First-principles data

When cubic Ag2CrO4 (silver chromate) (space group Fd-3m) is calculated with r2SCAN, the electron effective mass is 2.20 m₀.
We ran r2SCAN on orthorhombic Ba2SrCrN4 (space group Pmmn) and found that its electron effective mass is 0.87 m₀.
We ran r2SCAN+rVV10 on tetragonal Sr3P2 (strontium phosphide) (space group I-42d) and found that its electron effective mass is 0.34 m₀.
When monoclinic KNpN2 (space group C2/m) is calculated with r2SCAN, the electron effective mass is 5.00 m₀.